amorphous In-Ga-Zn oxide (In:Ga:Zn = 5:1:3), O atom (of a hydroxyl; neighbours Zn at 2.15 Å (which has 4 O), In at 2.22 Å (6 O), Zn at 2.33 Å (5 O); H at 0.968 Å; 0.97 Å from the defect) at interstitial H (charge -1; as a hydroxyl; nearest metals Zn at 2.5 Å, Zn at 2.8 Å, In at 2.8 Å, In at 2.8 Å and Zn at 2.8 Å) / r2SCAN ΔSCF (remark: a learned potential made the glass; it may ionize in a larger cell; metals trap two of the electrons, and in HSE06 such forms are almost never as stable as charge +1; includes a lasting rearrangement of the glass; without the cell's charged background, about 0.2 eV higher per unit of positive charge) / core-level O 1s binding-energy shift (relative to its element's mean in the defect-free film) 1.16 eV
reaction chd* → cyclo[CH2CHCHCHCHCH]* + H* on Rh(111) precovered with 1.3 hfac per nm², 1.57 nm² cell, chd: 1,3-cyclohexadiene, hfac: hexafluoroacetylacetonate / rev-vdW-DF2 (remark: this method missed its lab check on clean surfaces' barriers; any barrier to entering the layer is left out) / energy of the transition state relative to the gas-phase reactant -2.38 eV
third transition state in the aqueous cleavage of the Sc-O bond of Sc(OH)$_2$(H$_2$O)-OSc(OH)$_2$(H$_2$O) (a cluster model of Sc$_2$O$_3$) by H$_2$O$_2$, with the O-O bond of H$_2$O$_2$ kept intact, 3 further explicit waters, etchant at 1 mol/L, a path on which the metal first binds the new group; at this point: Sc-O breaks / ωB97M-V/SMD//B3LYP-D4 / Sc-O Wiberg bond order (bond to the leaving group) 0.07 / intrinsic atomic orbital charge on the central Sc 1.40 e / intrinsic atomic orbital charge on the leaving O -0.85 e
amorphous Ga-Zn oxide (Ga:Zn = 5:1), Ga atom (bonded to 4 O at 1.81 to 1.90 Å) (the higher in coupling of 2 such), defect-free, quenched sample 7 / HSE06 on r2SCAN geometries (remark: such values missed their lab check; a learned potential made the glass) / quadrupole coupling C_Q of ⁷¹Ga 19.3 MHz
hexagonal MoC (P-6m2), Fe$_{Mo}$, rich limits set by the pure elements or spontaneous vacancies, ignoring other compounds / DFT (r2SCAN) (remark: not checked against measurements) / solution energy (Mo-rich, Fe from bulk Fe) 2.34 eV / solution energy (C-rich, Fe from bulk Fe) 1.91 eV
HfF4(100), ligand transfer F* + Al(C2H5)3 → C2H5* + AlF(C2H5)2, which hands C2H5 to a top Hf atom (originally bonded to 6 F), 1.52 nm² cell / HSE06-D3(BJ)//r2SCAN+rVV10 (remark: not checked against measurements) / adsorption energy before reaction (negative if bound) -1.64 eV / reaction energy (from the separated reactants to the separated products) 0.07 eV / reaction energy (from the separated reactants to the adsorbed products, before desorption) -1.87 eV / desorption energy of the gaseous product 1.95 eV / reaction energy (from the separated reactants to the separated products, in the surface's lowest form found) -0.04 eV
hexagonal HfB$_2$ (P6/mmm), vacancy-assisted calcium migration, on Hf's site, paired with a vacancy of Hf / RPBE on r2SCAN geometries (remark: not checked against measurements; activation energies built on it missed their lab check) / migration barrier (within the (001) plane) 6.03 eV / upper bound on the migration barrier (in all three dimensions) 8.47 eV / top of the highest hop in which the guest moves (above the lowest guest-vacancy pair) 3.80 eV
the reaction AlH(N(CH3)3)* → AlH* + N(CH3)3* on Al/Cu-terminated θ-CuAl2(101) / RPBE//rev-vdW-DF2 / activation barrier from the adsorbed reactant 0.69 eV
gaseous Ti(NH2)3, name: triamidotitanium / binary-encounter-Bethe (BEB) theory on G0W0 levels//ωB97X-D3(BJ) (remark: not checked against measurements) / electron-impact ionization rate coefficient (Maxwellian electrons, kT = 2 eV) 7.4e-16 m³/s / electron-impact ionization rate coefficient (Maxwellian electrons, kT = 3 eV) 4.4e-15 m³/s / electron-impact ionization rate coefficient (Maxwellian electrons, kT = 5 eV) 2.3e-14 m³/s / electron-impact ionization rate coefficient (Maxwellian electrons, kT = 10 eV) 1e-13 m³/s
the gas-phase abstraction GaF3 + SiCl3 → GaF2 + SiCl3F / ωB97M-V//ωB97X-D3(BJ) / Eckart tunneling factor at the highest transition state (100 °C) 1 / Eckart tunneling factor at the highest transition state (200 °C) 1 / Eckart tunneling factor at the highest transition state (300 °C) 1 / Eckart tunneling factor at the highest transition state (400 °C) 1
monoclinic hafnium oxide (P21/c, #14), Tc substituting for Hf, charge +2, spin 1/2, about C1 symmetry, nucleus: Hf with 7 O at 2.02 to 2.27 Å, 3.32 Å from the atom with the most spin / r2SCAN on HSE06 geometries (remark: hardly checked against measurements for such a metal; the isotropic part lacks core polarization) / isotropic ¹⁷⁷Hf hyperfine coupling a 8.42 MHz / axial ¹⁷⁷Hf hyperfine coupling b (A∥ = a + 2b) 0.70 MHz
sapphire (Al$_2$O$_3$), Co$_{Al}$, charge -2, spin 1, about C3 symmetry, nucleus: Al with 6 O at 1.78 to 2.00 Å, 3.56 Å from the atom with the most spin, mean of 3 alike / hybrid DFT (HSE06) (remark: the isotropic part lacks core polarization) / isotropic ²⁷Al hyperfine coupling a 0.75 MHz / axial ²⁷Al hyperfine coupling b (A∥ = a + 2b) 0.42 MHz
amorphous Ga-Zn oxide (Ga:Zn = 1:1), Ga atom (bonded to 4 O at 1.83 to 1.85 Å), defect-free, quenched sample 5 / HSE06 on r2SCAN geometries (remark: such values missed their lab check; a learned potential made the glass) / quadrupole coupling C_Q of ⁷¹Ga -11.6 MHz
gas-phase dissociation PCl2(NEt2) → PCl2 + NEt2 / CCSD(T)//ωB97X-D3(BJ) (remark: not checked against measurements) / bond dissociation energy at 0 K 3.16 eV
surface reaction CHC_ads → CH_ads + C$_{ads}$ at the Al/Ru-terminated (110) surface of RuAl / harmonic transition-state theory on rev-vdW-DF2 (remark: this method missed its lab check on barriers) / log10 of the forward rate constant in s⁻¹ (200 °C) 1.0 / log10 of the forward rate constant in s⁻¹ (300 °C) 3.1 / log10 of the forward rate constant in s⁻¹ (400 °C) 4.6 / log10 of the backward rate constant in s⁻¹ (300 °C, per site at unit coverages) -1.8
the reaction Mo((CH3)3CN)2Cl2* → Mo((CH3)3CN)2Cl* + Cl* on Mo(110) precovered with 3.4 C2H5 per nm², 1.75 nm² cell / rev-vdW-DF2 (remark: the saddle has no imaginary mode on a rigid slab) / Mo-Cl distance in the transition state (breaking bond) 3.81 Å / net Bader charge on the adsorbate in the transition state -1.91 e / zero-point correction to the forward barrier 0.01 eV
cyclo[CH(SiI)CHCHCHCH]* + * → cyclo[CH(Si)CHCHCHCH]* + I* on CoSi$_2$(110) (Co/Si-terminated) / r2SCAN+rVV10//rev-vdW-DF2 (remark: not checked against measurements) / reaction energy (each species adsorbed separately) -0.30 eV
transfer of the acac ligand from Pt(acac)* to O*, forming Pt* and CH$_3$C(O)$_2$CHC(CH$_3$)O* on platinum (111), acac: acetylacetonate / RPBE//rev-vdW-DF2 (remark: the path may rise further; the barrier may be too low, as DFT didn't follow the whole path; only an estimate, as no saddle converged) / activation barrier from the separately adsorbed reactants 2.55 eV
amorphous In-Ga-Zn oxide (In:Ga:Zn = 4:1:1), O atom (neighbours In at 2.01 Å (which has 5 O), In at 2.05 Å (6 O), In at 2.24 Å (5 O); 3.49 Å from the defect) at an O vacancy holding one H (charge -1; as H on metal; the missing O was bonded to 3 In; nearest metals In at 2.0 Å, In at 2.1 Å, In at 2.3 Å, In at 3.1 Å and In at 3.3 Å) / LAK on r2SCAN geometries (remark: such values missed their lab check; a learned potential made the glass; metals trap two of the electrons, and in HSE06 such forms are almost never as stable as charge +1; includes a lasting rearrangement of the glass) / quadrupole coupling C_Q of ¹⁷O -4.99 MHz / field-gradient asymmetry η 0.73
gaseous W(NtBu)2(NMe2)2, name: bis(tert-butylimido)bis(dimethylamido)tungsten (BTBMW) / G0W0@ωB97X-D3(BJ)//ωB97X-D3(BJ) (remark: not checked against measurements) / binding energy of occupied level 1 (counted from the highest, with levels of like energy grouped) 7.4 eV / binding energy of occupied level 2 (counted from the highest, with levels of like energy grouped) 8.4 eV / binding energy of occupied level 3 (counted from the highest, with levels of like energy grouped) 8.7 eV / binding energy of occupied level 4 (counted from the highest, with levels of like energy grouped) 9.5 eV / binding energy of occupied level 5 (counted from the highest, with levels of like energy grouped) 9.9 eV / binding energy of occupied level 6 (counted from the highest, with levels of like energy grouped) 11.8 eV
reaction Sc(N(CH3)2)3* → Sc(N(CH3)2)2* + N(CH3)2* on Sc/Si-terminated ScSi(010) (axes c < a < b) / RPBE//rev-vdW-DF2 (remark: this method puts whole depositions too far uphill) / reaction energy (each species adsorbed separately) 0.58 eV
cubic HfC (Fm-3m), vacancy-assisted silver migration, on C's site, paired with a vacancy of C, rich limits set by the pure elements or spontaneous vacancies, ignoring other compounds / DFT (r2SCAN) (remark: this method missed its lab check; diffusion in real samples may be far faster) / activation energy of diffusion with equilibrium vacancies (Hf-rich) 3.77 eV / activation energy of diffusion with equilibrium vacancies (C-rich) 5.21 eV
galena (PbS), Si$_{S}$ / r2SCAN+rVV10 (remark: this charge state isn't settled) / Bader charge of the Si atom (defect charge +2) 0.33 e / Bader charge of the Si atom (defect charge -1) -0.71 e / Bader charge of the Si atom (defect charge -2) -0.82 e
a-In-Zn-O (cation ratio In:Zn = 1:5), O atom (neighbours Zn at 2.02 Å (which has 5 O), Zn at 2.05 Å (5 O), In at 2.20 Å (6 O), In at 2.26 Å (5 O)), defect-free, quenched sample 2, 1 eV broadening, energy scale calibrated to ZnO's measured peak / LAK with a full core hole on r2SCAN geometries (remark: such values missed their lab check; a learned potential made the glass) / onset of the O K-edge absorption (where the cross-section reaches 0.25 Mb) 531.38 eV / centroid of the O K-edge absorption (over 528 to 548 eV) 538.37 eV / peak energy of the O K-edge absorption (1st of 2 peaks) 534.3 eV / peak energy of the O K-edge absorption (2nd of 2 peaks) 538.9 eV
a-GeS$_2$, one HF molecule / rev-vdW-DF2 on r2SCAN+rVV10 geometries (remark: not checked against measurements; a learned potential made the glass) / solution energy at the lowest site (from the free gas, negative if bound, median over 5 cells) -0.43 eV
O interstitial near the SiO$_2$/4H-SiC(11-20) interface, 0.6 Å into the amorphous SiO2 from interface 1, bonded to 2 Si at charge +2, bonded to 2 Si at charge -2 / hybrid DFT (HSE06) (remark: one site in one model; shallow levels aren't counted; its rebonding leaves an atom further out short of a bond; the defect moves or rebonds away from this site; its depth differs with its charge) / stable charge with the Fermi level at the VBM of 4H-SiC 2 e / stable charge with the Fermi level at the CBM of 4H-SiC -2 e
W (Pm-3n), interstitial Ag / optB86b-vdW on r2SCAN geometries (remark: not checked against measurements) / solution energy (against bulk Ag) 9.16 eV
a-In-Zn-O (cation ratio In:Zn = 5:1), In atom (bonded to 5 O; to 6 O without the defect; 2.45 Å from the defect) at an O vacancy (charge +2; the missing O was bonded to 2 In and 1 Zn; nearest metals Zn at 2.3 Å, In at 2.3 Å, In at 2.5 Å, Zn at 3.0 Å and Zn at 3.1 Å) / HSE06 on r2SCAN geometries (remark: such values missed their lab check, which had only other elements; a learned potential made the glass; the sign means little, as η is near 1) / quadrupole coupling C_Q of ¹¹⁵In -270 MHz
reaction of water with Ge(OH)$_3$-OSiH$_3$ (SiGe oxide cluster model) that breaks the Ge–O bond in aqueous solution, 4 further explicit waters, in pure water, associative path / PBE0-D3(BJ)/SMD//B3LYP-D4 (remark: this method missed its lab check) / Gibbs energy of the reactant complex relative to the separated reactants (25 °C) 12.6 kJ/mol / Gibbs energy of the first intermediate relative to the separated reactants (adduct, 25 °C) 34.5 kJ/mol / Gibbs energy of the second intermediate relative to the separated reactants (adduct, 25 °C) 49.0 kJ/mol / Gibbs energy of the third intermediate relative to the separated reactants (adduct, 25 °C) 47.3 kJ/mol / Gibbs energy of the product complex relative to the separated reactants (25 °C) 20.3 kJ/mol
amorphous InGaZnO$_4$, O atom (neighbours Ga at 1.90 Å (which has 5 O), Ga at 1.94 Å (5 O), Ga at 2.07 Å (5 O), In at 2.17 Å (5 O); 2.34 Å from the defect) at an O vacancy with one H 2.9 Å away (charge 0; as H on metal; the missing O was bonded to 3 In and 1 Ga; the metals nearest to the vacant site are In at 1.8 Å, In at 2.2 Å, Ga at 2.2 Å, In at 3.4 Å and In at 3.6 Å) / LAK on r2SCAN geometries (remark: a learned potential made the glass; it may ionize in a larger cell; this form is never the stable one in HSE06) / net s spin on the atom (in its PAW sphere) 0.007 electrons / net p spin on the atom (in its PAW sphere) 0.048 electrons
SiO$_2$(101) (α-cristobalite, 4.9 single silanols/nm²), band of the Si-O stretch of O bonded to Hf and Si (mixed with the Hf-O stretch of O bonded to Hf and Si; one mode per cell) at the reacting site before the step O-HfI3* + H → O-HfI2* + HI (earlier: HfI4 binds at O-H and loses I as HI), 1.6 nm² cell / r2SCAN+rVV10 / mean length of the stretching bonds 1.622 Å / Cartesian force constant between the bond's two atoms (along the bond) 22.3 eV/Å² / share of the named motion in the band 52 %
amorphous In$_2$O$_3$, O atom (bonded to 4 In; 2.71 Å from the defect) at an O vacancy (charge +2; the missing O was bonded to 4 In; nearest metals In at 2.2 Å, In at 2.6 Å, In at 2.7 Å, In at 2.8 Å and In at 3.6 Å) / DFT (r2SCAN) (remark: such values missed their lab check; a learned potential made the glass; includes a lasting rearrangement of the glass) / quadrupole coupling C_Q of ¹⁷O 2.79 MHz / field-gradient asymmetry η 0.58